- chalcopyrite silver gallium sulfide (I-42d), (1 1 0)-oriented surface, slab thickness = 14.0 Å: r2SCAN+D4 ionization energy 6.22 eV